First-principles data

formula  case  method  remark  result
bilayer of GaSe-type In2SSe (S-In-In-Se from the bottom) on GaSe-type In2SSe (Se-In-In-S from the bottom) midway between AbbA BaaB and AbbA CbbC stacking  atomic planes listed from the bottom, A/B/C for anions and a/b/c for cations  rev-vdW-DF2  not checked against measurements; sensitive to the choice of valence shells  energy relative to AbbA BaaB stacking 19.98 meV per unit cell; interlayer spacing between the facing atomic planes 3.052 Å
bilayer of GaSe-type In2SSe (S-In-In-Se from the bottom) on InSe midway between AbbA BaaB and AbbA CbbC stacking  registry given bottom first, anions in caps, strained to a shared lattice constant a  optB86b-vdW  not checked against measurements; sensitive to the choice of valence shells  energy relative to AbbA BaaB stacking 17.12 meV per unit cell; interlayer spacing between the facing atomic planes 3.106 Å
bilayer of GaSe-type Ga2SeTe (Se-Ga-Ga-Te from the bottom) on GaSe-type Ga2SeTe (Te-Ga-Ga-Se from the bottom) midway between AbbA BaaB and AbbA CbbC stacking  atomic planes listed from the bottom, A/B/C for anions and a/b/c for cations  optB86b-vdW  not checked against measurements; sensitive to the choice of valence shells  energy relative to AbbA BaaB stacking 12.67 meV per unit cell; interlayer spacing between the facing atomic planes 3.272 Å
bilayer of GaSe-type Ga2SSe (Se-Ga-Ga-S from the bottom) on GaSe with its upper layer shifted 1/6 of the cell's long diagonal from AbbA AccA stacking  sites lettered from the bottom, anions in capitals, strained to a common lattice, AbbA BaaB is at 1/3  r2SCAN+rVV10  not checked against measurements  energy relative to AbbA BaaB stacking 39.61 meV per unit cell; interlayer spacing between the facing atomic planes 3.671 Å; electrostatic potential step (vacuum above minus below) -222.1 mV
antiparallel bilayer of GaSe-type AlS with its upper layer shifted 5/12 of the cell's long diagonal from AbbA AccA stacking  sites lettered from the bottom, anions in capitals, AbbA BaaB is at 1/3  r2SCAN+rVV10  not checked against measurements  energy relative to AbbA BaaB stacking 6.65 meV per unit cell; interlayer spacing between the facing atomic planes 3.323 Å
bilayer of GaSe-type GaInS2 (S-Ga-In-S from the bottom) on GaSe with its upper layer shifted 1/6 of the cell's long diagonal from AbbA AccA stacking  sites lettered from the bottom, anions in capitals, strained to a common lattice, AbbA BaaB is at 1/3  r2SCAN+rVV10  not checked against measurements  energy relative to AbbA BaaB stacking 43.87 meV per unit cell; interlayer spacing between the facing atomic planes 3.603 Å; electrostatic potential step (vacuum above minus below) -375.0 mV
bilayer of GaSe-type In2SeTe (Se-In-In-Te from the bottom) in AbbA CbbC stacking  atomic planes listed from the bottom, A/B/C for anions and a/b/c for cations  DFT (LDA)  not checked against measurements  energy relative to AbbA BaaB stacking -12.43 meV per unit cell; interlayer spacing between the facing atomic planes 2.866 Å; electrostatic potential step (vacuum above minus below) 422.6 mV; interlayer shear mode of rigid layers 16.2 cm-1; interlayer breathing mode of rigid layers 22.2 cm-1
bilayer of GaSe-type GaInSe2 (Se-Ga-In-Se from the bottom) midway between AbbA BaaB and AbbA CbbC stacking  atomic planes listed from the bottom, A/B/C for anions and a/b/c for cations  HSE06-D3(BJ) on r2SCAN+rVV10 geometries  not checked against measurements; sensitive to the layer spacing, which this method didn't relax  energy relative to AbbA BaaB stacking 20.76 meV per unit cell